Calculated properties

compound, space group, functional, bulk modulus [GPa]
SrSc2O4, Pnma, r²SCAN, 155